{"compound": "one added water molecule (whole or as two hydroxyls) in amorphous In-Ga oxide (In:Ga = 2:1)", "system": "at a site beside a void where it rests at charge 0 as two hydroxyls, with O bonded to Ga at 1.91 Å, In at 2.25 Å, and O bonded to In at 2.09 Å, In at 2.13 Å", "method": "HSE06", "remark": "a learned potential made the glass; not checked against measurements, and a related check on crystals missed; one site in one model", "energy as two hydroxyls less that as the whole molecule [eV]": -0.74}
{"compound": "one absorbed water molecule (undissociated or split into a hydroxyl pair) in an amorphous oxide with cation ratio In:Ga:Zn = 10:1:1", "system": "at a site beside a void where it rests at charge 0 as two hydroxyls, with O bonded to In at 2.12 Å, In at 2.29 Å, In at 2.30 Å, and O bonded to In at 2.09 Å, In at 2.14 Å", "method": "r2SCAN", "remark": "a learned potential made the glass; not checked against measurements, and a related check on crystals missed; one site in one model", "energy as two hydroxyls less that as the whole molecule [eV]": -0.34}
{"compound": "single water molecule incorporated molecularly or as two hydroxyl groups in amorphous InGaZnO4 with a low density of 5.24 g cm⁻³", "system": "at a site beside a void where it rests at charge 0 as two hydroxyls, with O bonded to Zn at 2.10 Å, Zn at 2.25 Å, In at 2.26 Å, and O bonded to Ga at 1.93 Å, Zn at 1.95 Å", "method": "r2SCAN", "remark": "a learned potential made the glass; not checked against measurements, and a related check on crystals missed; one site in one model", "energy as two hydroxyls less that as the whole molecule [eV]": -0.08}
{"compound": "one added water molecule (whole or as two hydroxyls) in amorphous Ga-Zn oxide (Ga:Zn = 1:1)", "system": "at a site beside a void where it rests at charge 0 as two hydroxyls, with O bonded to Zn at 1.93 Å, Zn at 2.00 Å, Zn at 2.10 Å, and O bonded to Zn at 1.90 Å", "method": "HSE06", "remark": "a learned potential made the glass; not checked against measurements, and a related check on crystals missed; one site in one model", "energy as two hydroxyls less that as the whole molecule [eV]": -0.05}
{"compound": "one added water molecule (whole or as two hydroxyls) in amorphous In-Ga oxide (In:Ga = 1:2)", "system": "at a site beside a void where it rests at charge 0 as two hydroxyls, with O bonded to In at 2.12 Å, In at 2.17 Å, and O bonded to Ga at 1.93 Å, In at 2.19 Å", "method": "HSE06 (relaxed in HSE06)", "remark": "a learned potential made the glass; not checked against measurements, and a related check on crystals missed; one site in one model", "energy as two hydroxyls less that as the whole molecule [eV]": -0.20}
{"compound": "one added water molecule (whole or as two hydroxyls) in amorphous In-Ga-Zn oxide (In:Ga:Zn = 1:1:2)", "system": "mean over sites beside voids", "method": "DD-PBE0", "remark": "a learned potential made the glass; not checked against measurements, and a related check on crystals missed", "energy as two hydroxyls less that as the whole molecule [eV]": -0.58}
{"compound": "one added water molecule (whole or as two hydroxyls) in amorphous In-Zn oxide (In:Zn = 1:1)", "system": "at a site beside a void where it rests at charge 0 as two hydroxyls, with O bonded to Zn at 1.91 Å, Zn at 2.03 Å, In at 2.34 Å, and O bonded to Zn at 1.97 Å, In at 2.23 Å, Zn at 2.29 Å", "method": "HISS", "remark": "a learned potential made the glass; not checked against measurements, and a related check on crystals missed; one site in one model", "energy as two hydroxyls less that as the whole molecule [eV]": -0.57}
{"compound": "one added water molecule (whole or as two hydroxyls) in amorphous In-Zn oxide (In:Zn = 1:3)", "system": "at a site beside a void where it rests at charge 0 as two hydroxyls, with O bonded to Zn at 1.96 Å, Zn at 2.08 Å, Zn at 2.48 Å, and O bonded to Zn at 2.07 Å, In at 2.16 Å, Zn at 2.37 Å", "method": "HISS", "remark": "a learned potential made the glass; not checked against measurements, and a related check on crystals missed; one site in one model", "energy as two hydroxyls less that as the whole molecule [eV]": -0.66}
{"compound": "one absorbed water molecule (undissociated or split into a hydroxyl pair) in an amorphous oxide with cation ratio In:Ga:Zn = 2:3:1", "system": "at a site beside a void where it rests at charge 0 as two hydroxyls, with O bonded to Ga at 1.92 Å, In at 2.26 Å, and O bonded to Ga at 1.85 Å, In at 2.28 Å", "method": "DD-PBE0", "remark": "a learned potential made the glass; not checked against measurements, and a related check on crystals missed; one site in one model", "energy as two hydroxyls less that as the whole molecule [eV]": -0.99}
{"compound": "one absorbed water molecule (undissociated or split into a hydroxyl pair) in an amorphous oxide with cation ratio In:Ga:Zn = 4:1:1", "system": "at a site beside a void where it rests at charge 0 as two hydroxyls, with O bonded to Ga at 1.86 Å, In at 2.19 Å, and O bonded to Zn at 2.10 Å, In at 2.25 Å, In at 2.27 Å", "method": "DD-PBE0", "remark": "a learned potential made the glass; not checked against measurements, and a related check on crystals missed; one site in one model", "energy as two hydroxyls less that as the whole molecule [eV]": -0.59}
{"compound": "one added water molecule (whole or as two hydroxyls) in amorphous In-Zn oxide (In:Zn = 5:1)", "system": "at a site beside a void where it rests at charge 0 as two hydroxyls, with O bonded to In at 2.14 Å, In at 2.16 Å, and O bonded to In at 2.29 Å, In at 2.29 Å, In at 2.34 Å", "method": "r2SCAN", "remark": "a learned potential made the glass; not checked against measurements, and a related check on crystals missed; one site in one model; includes a lasting rearrangement of the glass", "energy as two hydroxyls less that as the whole molecule [eV]": -1.13}
{"compound": "one added water molecule (whole or as two hydroxyls) in amorphous In-Ga oxide (In:Ga = 1:1)", "system": "at a site beside a void where it rests at charge 0 as two hydroxyls, with O bonded to In at 2.16 Å, In at 2.31 Å, In at 2.50 Å, and O bonded to Ga at 1.95 Å, In at 2.35 Å, In at 2.38 Å", "method": "DD-PBE0", "remark": "a learned potential made the glass; not checked against measurements, and a related check on crystals missed; one site in one model", "energy as two hydroxyls less that as the whole molecule [eV]": -0.43}